DFT results

Formula	Symmetry	Case	Theory	Result
Ni3 Rh5	Cmmm	-	r2SCAN	elastic shear modulus 115 GPa; elastic modulus (E) 297 GPa
Nb4 O15 Ra5	P-3m1	-	r2SCAN	mass density 7.97 g/cm^3; decomposition energy ΔEd (compound minus competing phases) -25 meV atom⁻¹; cohesive energy Ec 6.28 eV per atom
Sr(N3)2	Fddd	-	r2SCAN with independent particles and HSE06's gap, at long wavelengths	long-wavelength birefringence in the independent-particle approximation 0.608; static refractive index in the independent-particle approximation 1.86
Y2(CN2)3	R-3c	-	r2SCAN	maximum phonon frequency ω_max at the Gamma point (no NAC) 2257 cm-1; wavenumber of the most intense Raman band in the 700–1400 cm⁻¹ region 1366 cm-1; dS/dΩ of the strongest Raman line within 700–1400 cm⁻¹ 111.0 10⁻⁹ per cm and steradian; integrated intensity of the strongest Raman peak between 700 and 1400 cm⁻¹ relative to the whole spectrum 11 %; Raman efficiency summed over all non-longitudinal modes between 700 and 1400 cm⁻¹ 135.5 10⁻⁹ per cm and steradian
K1 O7 V3	Pmmn	-	r2SCAN	volume 14.5 Å3/atom
MgZnO2	Pna21	temperature: 900, bands: hse06, carriers: electrons, doping: 19	AMSET without the carriers' screening of phonons (r2SCAN's bands fitted to HSE06's, with spin-orbit coupling)	n-type carrier mobility at 900 K computed with AMSET 15 cm²/(V s); μe (AMSET, 900 K, second-best axis) 15 cm²/(V s); relative contribution of polar optical phonons to electron scattering in the pure crystal at 900 K 89 %; polar optical phonon scattering rate of electrons in the pure crystal at 900 K 292.4 per ps; electron mobility at n = 10¹⁹ cm⁻³ and 900 K (AMSET) 13 cm²/(V s); σ (AMSET, ne = 10¹⁹ cm⁻³, T = 900 K) 21 S/cm
PbHg2O4	C2/m	-	r2SCAN	aa component of the lattice thermal conductivity tensor at 300 K (BTE with r2SCAN force constants) 10.37 W m⁻¹ K⁻¹; b-axis κl at T = 300 K obtained by solving the BTE with the r²SCAN functional 5.78 W m⁻¹ K⁻¹; c-axis lattice thermal conductivity at 300 K from the Boltzmann transport equation with r2SCAN 4.71 W m⁻¹ K⁻¹; κ-weighted median phonon MFP (r2SCAN, BTE, 300 K) 35.4 nm; direction-averaged phonon thermal conductivity of the isotopically pure crystal at 300 K from the Boltzmann transport equation with r2SCAN 6.60 W m⁻¹ K⁻¹; proportion of heat-carrying phonon scattering due to four-phonon interactions in an r2SCAN BTE calculation at 300 K 9.8 %
LiGaO2	Pna21	(010) surface	r2SCAN	γ_surf 1.41 J m⁻²